DFT results

InGaZnO4 in P2/m, vacancy of O next to a vacancy of Zn, with its cations ordered, on the O site with 2 Ga + 2 Zn neighbours at a mean 1.99 Å, net spin 1 μB at charge +1 and 0 μB at charge 0 by DFT-r2SCAN (remark: one charge is never the lowest (negative U); this method missed its lab check) → (+/0) defect level above the top of the valence band 0.00 eV, donor ionization energy (+/0) 1.79 eV
cubic boron monoarsenide, Mg replacing B by DD-RSH-CAM (remark: may be too deep; this method missed its lab check) → acceptor ionization energy (0/−) 0.51 eV, (0/−) defect level below the bottom of the conduction band 1.29 eV
cubic Sc2O3 in Ia-3, Zr on Sc's site, on the 8a site with 6 O neighbours at a mean 2.12 Å by DFT-HSE06 (remark: less sure for a partly filled d or f shell; a charge may not be stable; the host's gap may be too narrow; this method missed its lab check) → (+/0) defect level above the top of the valence band 5.09 eV, donor ionization energy (+/0) 0.62 eV, acceptor ionization energy (0/−) 5.26 eV, (0/−) defect level below the bottom of the conduction band 0.45 eV
N on O's site in amorphous In-Ga-Zn oxide (In:Ga:Zn = 2:2:1), at an O site originally bonded to Zn at 1.91 Å, In at 2.14 Å, In at 2.18 Å, In at 2.25 Å by DFT-r2SCAN (remark: a learned potential made the glass; not checked against measurements, and a related check on crystals missed; one site in one model) → (+/−) defect level above the top of the valence band 0.95 eV
ferroelectric orthorhombic hafnium(IV) oxide, Ar interstitial defect by r2SCAN with HSE06 band edges (remark: the carriers may be the host's own; a lower state may be missing; an unsure finite-size correction; a charge may not be stable; the host's gap may be too narrow; the carriers probably lie mostly on the host's atoms; the guest may have taken a host atom's site) → (4+/3+) defect level above the top of the valence band 0.33 eV, (4+/3+) defect level below the bottom of the conduction band 5.75 eV
zeta-diniobium pentoxide, Ru replacing Nb by DFT-HSE06 (remark: less sure for a partly filled d or f shell; the host's gap is unsure) → (+/0) defect level above the top of the valence band 1.28 eV, donor ionization energy (+/0) 2.90 eV, acceptor ionization energy (0/−) 2.33 eV, (0/−) defect level below the bottom of the conduction band 1.84 eV, (−/2−) defect level above the top of the valence band 2.94 eV, (−/2−) defect level below the bottom of the conduction band 1.24 eV
tritantalum pentanitride (Ta₃N₅) in Cmcm, Mo interstitial defect by DD-RSH-CAM (remark: a lower state may be missing; less sure for a partly filled d or f shell; a charge may not be stable; this method missed its lab check) → (5+/4+) defect level above the top of the valence band 0.72 eV, (5+/4+) defect level below the bottom of the conduction band 1.58 eV, (2+/+) defect level above the top of the valence band 1.83 eV, (2+/+) defect level below the bottom of the conduction band 0.47 eV, (+/0) defect level above the top of the valence band 1.98 eV, donor ionization energy (+/0) 0.32 eV
GeAsSe in Pnna, F interstitial defect by DD-RSH-CAM (remark: a lower state may be missing; this method missed its lab check) → (+/−) defect level above the top of the valence band 1.24 eV, (+/−) defect level below the bottom of the conduction band 1.24 eV
In on W's site in free-standing monolayer 2H-WS2 by r2SCAN+rVV10 + SOC (remark: such values missed their lab check) → (−/2−) defect level above the top of the valence band 1.94 eV, (−/2−) defect level below the bottom of the conduction band -0.23 eV, (-1/-2) charge transition level relative to the vacuum level -3.78 eV
BN in F-43m, Ni on B's site by r2SCAN with HSE06 band edges (remark: less sure for a partly filled d or f shell; a charge may not be stable; the host's gap may be too narrow; this method missed its lab check) → (2+/+) defect level above the top of the valence band 0.16 eV, (2+/+) defect level below the bottom of the conduction band 5.63 eV
wurtzite cadmium(II) selenide, B interstitial defect by DFT-HSE06 (remark: a lower state may be missing; spin-orbit coupling matters here, and is left out; this method missed its lab check) → (3+/+) defect level above the top of the valence band 1.09 eV, (3+/+) defect level below the bottom of the conduction band 0.49 eV
Al adatom on free-standing monolayer GaS by r2SCAN+rVV10 + SOC (remark: such values missed their lab check) → acceptor ionization energy (0/−) 2.27 eV, (0/−) defect level below the bottom of the conduction band 0.53 eV, (0/-1) charge transition level relative to the vacuum level -4.22 eV
N on Te's site in free-standing monolayer GaTe by dielectric-dependent range-separated hybrid r2SCAN (remark: the defect holds the carrier little better than the perfect sheet does; a charge is only barely stable; such values missed their lab check) → (+/0) defect level above the top of the valence band 0.20 eV, donor ionization energy (+/0) 2.63 eV, (+1/0) charge transition level relative to the vacuum level -5.89 eV
monoclinic gallium sesquioxide, Te replacing O, O site surrounded by 3 Ga atoms averaging 1.91 Å away, m_tot(q = +2) = 0 μB, m_tot(q = +1) = 1 μB by HISS (remark: one charge is never the lowest (negative U); this method missed its lab check) → (2+/+) defect level above the top of the valence band 2.97 eV, (2+/+) defect level below the bottom of the conduction band 2.42 eV
beta-trisilicon tetranitride in P6₃/m, H interstitial defect next to P replacing Si, overall spin moment 1 μB when the defect charge is -1, 0 μB when it is -2 by HISS (remark: it has rearranged away from the named sites; one charge is never the lowest (negative U); this method missed its lab check) → (−/2−) defect level above the top of the valence band 4.72 eV, (−/2−) defect level below the bottom of the conduction band 1.91 eV
adatom of Ti on the Se face of free-standing Janus 2H-WSSe monolayer by r2SCAN+rVV10 (remark: such values missed their lab check) → (2+/+) defect level above the top of the valence band -0.30 eV, (2+/+) defect level below the bottom of the conduction band 2.16 eV, (+2/+1) charge transition level relative to the vacuum level -5.97 eV
tetragonal barium metatitanate in P4mm, Cu replacing Ba by G0W0 from r2SCAN + r2SCAN relaxation energies (remark: the perfect host is probably unstable at 0 K; less sure for a partly filled d or f shell; the host's gap is unsure; a doubtful quasiparticle; not converged with the cell's size; not checked against measurements) → acceptor ionization energy (0/−) 3.14 eV
anatase titanium(IV) oxide in I4₁/amd, Ca replacing Ti by DFT-HSE06 (remark: the host's gap is unsure) → (2+/0) defect level above the top of the valence band 1.12 eV, (2+/0) defect level below the bottom of the conduction band 2.56 eV, (0/2−) defect level above the top of the valence band 1.15 eV, (0/2−) defect level below the bottom of the conduction band 2.53 eV
CuAu-I GaAlAs₂, Ir replacing Al, ordered phase of the alloy by r2SCAN with HSE06 band edges (remark: spin-orbit coupling matters here, and is left out; less sure for a partly filled d or f shell; a lower state may be missing) → (2+/+) defect level above the top of the valence band 0.34 eV, (2+/+) defect level below the bottom of the conduction band 1.50 eV, (+/0) defect level above the top of the valence band 0.77 eV, donor ionization energy (+/0) 1.08 eV, acceptor ionization energy (0/−) 1.04 eV, (0/−) defect level below the bottom of the conduction band 0.81 eV
GeSi₃ in P4̄m2, Ni replacing Ge, ordered phase of the alloy by DFT-HSE06 (remark: less sure for a partly filled d or f shell; this method missed its lab check) → acceptor ionization energy (0/−) 0.62 eV, (0/−) defect level below the bottom of the conduction band 0.31 eV
ScAl₇N₈ in Cm, Ti interstitial defect, ordered phase of the alloy by DD-RSH-CAM (remark: a lower state may be missing; less sure for a partly filled d or f shell; this method missed its lab check) → (+/0) defect level above the top of the valence band 5.31 eV, donor ionization energy (+/0) 0.71 eV
4H-SiC in P63mc, interstitial H, in its lowest form at each charge by DFT-HSE06 (remark: not checked against measurements) → (+/−) defect level above the top of the valence band 1.77 eV, rate of change with pressure of ET − EV for the (+1/-1) level 2 meV/GPa, pressure coefficient of the depth of the (+1/-1) charge transition level below the conduction band edge 0 meV/GPa
elemental silicon (Si), Y interstitial defect, lowest formation energy configuration for each q by DFT-HSE06 → (3+/2+) defect level above the top of the valence band 0.25 eV, rate of change with pressure of ET − EV for the (+3/+2) level -15 meV/GPa, pressure coefficient of the depth of the (+3/+2) charge transition level below the conduction band edge -3 meV/GPa
alpha-Al2O3 in R-3c, Ir on Al's site, in its lowest form at each charge by DFT-r2SCAN (remark: not checked against measurements) → (2+/+) defect level above the top of the valence band 0.58 eV, rate of change with pressure of ET − EV for the (+2/+1) level -9 meV/GPa, pressure coefficient of the depth of the (+2/+1) charge transition level below the conduction band edge 58 meV/GPa
aluminium nitride (AlN), Ir replacing Al, lowest formation energy configuration for each q by DFT-r2SCAN (remark: not checked against measurements) → (2+/+) defect level above the top of the valence band 1.14 eV, rate of change with pressure of ET − EV for the (+2/+1) level -2 meV/GPa, pressure coefficient of the depth of the (+2/+1) charge transition level below the conduction band edge 44 meV/GPa
Co atom at an interstitial site inside a suspended 2H-MoSe₂ monolayer by dielectric-dependent range-separated hybrid r2SCAN (remark: the same atoms are lower as another defect; such values missed their lab check) → (+/0) defect level above the top of the valence band 0.41 eV, donor ionization energy (+/0) 2.02 eV, (+1/0) charge transition level relative to the vacuum level -5.57 eV, acceptor ionization energy (0/−) 1.61 eV, (0/−) defect level below the bottom of the conduction band 0.83 eV, (0/-1) charge transition level relative to the vacuum level -4.38 eV
gallium monoarsenide (GaAs), H replacing As by r2SCAN with HSE06 band edges (remark: spin-orbit coupling matters here, and is left out) → (2+/0) defect level above the top of the valence band 0.49 eV, (2+/0) defect level below the bottom of the conduction band 0.87 eV, (0/2−) defect level above the top of the valence band 1.02 eV, (0/2−) defect level below the bottom of the conduction band 0.33 eV
S vacancy in free-standing monolayer 2H-MoS₂ under 4% biaxial tensile strain by r2SCAN+rVV10 (remark: the carrier is lower when delocalised; such values missed their lab check) → (+/0) defect level above the top of the valence band -0.57 eV, donor ionization energy (+/0) 1.45 eV, (+1/0) charge transition level relative to the vacuum level -6.47 eV
alpha-As2Te3 in C2/m, Na on As's site, on the 4i site with 3 Te neighbours at a mean 2.66 Å by r2SCAN+rVV10 with HSE06 band edges (remark: a lower state may be missing; spin-orbit coupling matters here, and is left out; this method missed its lab check) → (0/2−) defect level above the top of the valence band 0.21 eV, (0/2−) defect level below the bottom of the conduction band 0.55 eV
Ag on Pt's site in free-standing monolayer 1T-PtS2 by dielectric-dependent range-separated hybrid r2SCAN (remark: such values missed their lab check) → (+/0) defect level above the top of the valence band 0.64 eV, donor ionization energy (+/0) 2.52 eV, (+1/0) charge transition level relative to the vacuum level -6.63 eV, acceptor ionization energy (0/−) 1.90 eV, (0/−) defect level below the bottom of the conduction band 1.26 eV, (0/-1) charge transition level relative to the vacuum level -5.36 eV
interstitial O in amorphous Ga-Zn oxide (Ga:Zn = 1:2), at a site where it rests at charge 0 as a peroxide ion, with O bonded to Zn at 1.92 Å, Zn at 2.08 Å, and O bonded to Ga at 1.88 Å, Zn at 2.03 Å by DFT-HSE06 (remark: a learned potential made the glass; not checked against measurements, and a related check on crystals missed; one site in one model; includes a lasting rearrangement of the glass) → (0/2−) defect level above the top of the valence band 1.19 eV
W on Se's site beside a vacancy of Se in the same plane in free-standing monolayer 2H-WSe2 by dielectric-dependent range-separated hybrid r2SCAN (remark: such values missed their lab check) → acceptor ionization energy (0/−) 1.84 eV, (0/−) defect level below the bottom of the conduction band 0.73 eV, (0/-1) charge transition level relative to the vacuum level -3.92 eV